First-principles data

| compound | case | method | remark | result |
|---|---|---|---|---|
| amorphous Si3N4 with surface NH2 (4.3 nm⁻²) and NH (4.3 nm⁻²) | band of the wag of NH2 bonded to Si (one mode per cell) at the reacting site before the step N-H* + HfCl4 → N-HfCl3* + HCl, lateral cell size 1.2 nm² | r2SCAN+rVV10 | such values missed their lab check in r2SCAN+rVV10; one small patch, and a learned potential made the glass | harmonic vibrational frequency 670 cm⁻¹ |
| α-cristobalite SiO2(101) with 4.9 single silanols per nm² | band of the O-H stretch of OH bonded to Ga and Hf (one mode per cell) at the reacting site after the step Hf-O-H* + GaMe3 → Hf-O-GaMe2* + CH4 (earlier: HfCl4 binds at O-H and loses Cl as HCl, then H2O replaces the grafted group's Cl with OH, releasing HCl (three times)), 1.6 nm² cell | r2SCAN+rVV10 | such values missed their lab check in r2SCAN+rVV10; the product may have lower forms | harmonic vibrational frequency 3864 cm⁻¹; fundamental frequency in the Morse oscillator model 3677 cm⁻¹; harmonic frequency with H replaced by D 2815 cm⁻¹ |
| m-zirconium dioxide | Mg_Zr–Si_Zr pair, charge -2, C1 symmetry, local vibrational mode: the 2nd highest of 3, mainly a stretch of O-Si | PBEsol at r2SCAN's lattice | its lab check passed, but had no case like this; the structure may be metastable in r2SCAN | harmonic frequency 870 cm⁻¹ |
| alpha-gallium nitride | Si_Ga–Va_Ga pair, charge 0, C1 symmetry, local vibrational mode: the 2nd highest of 7, mostly of atoms other than the defect's Si | RPBE at r2SCAN's lattice | the ground state's spin is unsure; may lie within the host's longitudinal optical band | harmonic frequency 752 cm⁻¹ |
| bare Mo(110) | band of the skeletal bend at C bonded to O and W (mixed with the skeletal bend at W bonded to five C and four Mo; skeletal bend at C bonded to three Mo, O and W; 3 modes per cell) at the reacting site after the step W(CO)6 → W(CO)5* + CO*, 1.1 nm² cell | rev-vdW-DF2 | such values missed their lab check in r2SCAN+rVV10; the product may have lower forms | intensity-weighted mean harmonic frequency 489 cm⁻¹ |
| amorphous InGaZnO4 with 6.9 OH per nm² | band of the antisymmetric Zn-O stretch of O bonded to two Zn and Zr (one mode per cell) at the reacting site before the step O-ZrCl3* + H2O → O-ZrCl2(OH)* + HCl (earlier: ZrCl4 binds at O-H and loses Cl as HCl), 1.2 nm² cell | GGA-PBEsol | such values missed their lab check in r2SCAN+rVV10; one small patch, and a learned potential made the glass; other bonds also changed, which the equation doesn't show; less sure, as it couples to atoms that were held | harmonic vibrational frequency 447 cm⁻¹ |
| bare monoclinic HfO2(-111) | band of the antisymmetric Si-Cl stretch of Cl bonded to Si (one mode per cell) at the reacting site after the step SiCl4 → SiCl3* + Cl*, 1.3 nm² cell | r2SCAN+rVV10 | such values missed their lab check in r2SCAN+rVV10; the product may have lower forms | harmonic vibrational frequency 620 cm⁻¹ |
| bare Si(001) slab with the (2×1) reconstruction | band of the scissor of BH2 bonded to Si and Sn (one mode per cell) at the reacting site after the step BH3(g) → BH2* + H* (at the two atoms of one dimer (bare Si and bare Sn)), lateral cell size 2.4 nm² | rev-vdW-DF2 | the product may have lower forms | harmonic vibrational frequency 1035 cm⁻¹ |
| bare Ru(0001) | gain peak (mostly the C-O stretch of CO bonded to Ni) in the infrared difference spectrum (after less before, reacting groups only, field normal to the surface, 20 cm-1 line width) of the step Ni(CO)4 → Ni(CO)3* + CO*, 1.0 nm² cell | r2SCAN+rVV10 | such values missed their lab check in r2SCAN+rVV10; the product may have lower forms | harmonic vibrational frequency 2105 cm⁻¹ |
| (10-10) face of AlN whose topmost Al atoms each carry one NH2 and whose topmost N atoms each carry one H | band of the Al-N stretch of NH2 bonded to Al (mixed with the motion of the slab's own bonds; the lower in wavenumber of 2 such; 5 modes per cell) at the reacting site before the step N-H* + HfCl4 → N-HfCl3* + HCl, lateral cell size 0.9 nm² | GGA-PBEsol | - | intensity-weighted mean harmonic frequency 692 cm⁻¹ |
| pristine Ir(111) | band of the antisymmetric C-H stretch of CH3 bonded to N (the 3rd highest in wavenumber of 3 such; 2 modes per cell) at the reacting site after the step Ti(NMe2)4 → Ti(NMe2)3* + NMe2*, lateral cell size 1.0 nm² | rev-vdW-DF2 | such values missed their lab check in r2SCAN+rVV10; the product may have lower forms | intensity-weighted mean harmonic frequency 2870 cm⁻¹ |
| zinc-blende gallium phosphide | N_P–Si_Ga pair, charge 0, C3v symmetry, local vibrational mode: the 2nd highest of 2, shared by the defect's N and Si, 2-fold degenerate | PBEsol at r2SCAN's lattice | - | vibrational wavenumber in the harmonic approximation using a cell with 64 sites and a single k point 418 cm⁻¹ |
| 4H-silicon carbide | Ga_Si–Mg_Si pair, 4H polytype, charge 0, Cs symmetry, local vibrational mode: the 3rd highest of 3, mostly of atoms other than the defect's Mg, in a phonon gap | HSE06 at r2SCAN's lattice | its lab check passed, but had no case like this | harmonic frequency 643 cm⁻¹ |